DFT results

[HSE] La2Tc3O9 (Pmma): cell volume per atom = 12.9 Å³ per atom